DFT results

gas-phase dissociative attachment (e + TaCl(OH) → OH⁻ + TaCl)
functional: r²SCAN-D4//ωB97X-D3(BJ)
remark: not checked against measurements; includes a large, rough spin-orbit shift; a ground state's spin is unsure
thermochemical threshold energy at 0 K: 4.26 eV

bare (0001) face of ruthenium, RuO4 adsorbed on a full inhibitor layer of (dimethylamino)trimethylsilane (bound by SiMe3(NMe2) → SiC5H14N* + ½ H2; 1.9 per nm²), A = 1.57 nm² per cell
functional: rev-vdW-DF2//r²SCAN+rVV10
remark: not checked against measurements; the inhibitors move aside, over an unknown barrier
molecular adsorption energy (negative if bound): -2.09 eV

gas-phase reaction Mg(vinyl)Cl → MgCl + vinyl
functional: PBE0-D3(BJ)
Mg-C distance to the leaving ligand in the reactant: 2.055 Å
total Wiberg-Mayer bond order to the leaving ligand: 0.52
relaxed force constant of the bond that breaks: 182 N/m
Bader charge on the leaving ligand in the reactant: -0.76 e
electronic dissociation energy to unrelaxed fragments: 316 kJ/mol

Be interstitial in a-TaN, relaxation started from the biggest holes in the network, averaged over sites
functional: PBEsol on r²SCAN geometries
remark: not checked against measurements; a learned potential made the glass
solution energy (against bulk Be): -0.63 eV

Ne + Cr system (two neutral atoms in free space), spin-polarized (unrestricted), lowest state found
functional: scalar-relativistic r²SCAN
net number of unpaired spins (2.8 Å apart): 6

indium monophosphide (InP), carbon on the phosphorus site, charge state -1, free-carrier scattering neglected
functional: r²SCAN + T-matrix and Boltzmann transport
remark: this method missed its lab check on dopants that give free carriers; the defect's scattering is probably a little low
threshold defect concentration (lowering the lattice thermal conductivity at 300 K by 10%): 1.4e+19 cm⁻³
threshold defect concentration (lowering the lattice thermal conductivity at 300 K by 50%): 2.3e+20 cm⁻³

one Rh atom on free-standing graphene with a six-atom hole (one ring) whose 6 rim atoms each carry one H
functional: RPBE on r²SCAN+rVV10 geometries
remark: the same calculation in r2SCAN+rVV10 missed its lab check
binding energy (at its deepest site, against the free atom, positive if bound): 1.70 eV
energy relative to the free atom (at the transition state for passing through): -0.76 eV
energy relative to an adatom on the pristine sheet (at its deepest site): -0.80 eV
energy relative to an adatom on the pristine sheet (at the transition state for passing through): 0.15 eV

otherwise clean Si(001)-2×1, with its top layer of Ge, reaction SiHCl2* → SiCl2* + H* (decomposition of an adsorbed fragment; the group's H moves to a surface Ge atom that is two bonds from its site, and its Si atom bonds to a surface Ge atom that is three or more bonds from its site) at the two atoms of one dimer (Ge-SiHCl2 and Ge-H), 2.36 nm² cell
functional: r²SCAN+rVV10
remark: this method missed its lab check on barriers; a bare dimer is flat rather than buckled in some state; a lower path may exist; a spin crossing wasn't calculated; its electronic state is in doubt
activation barrier: 1.61 eV
reverse barrier (from an intermediate): 0.46 eV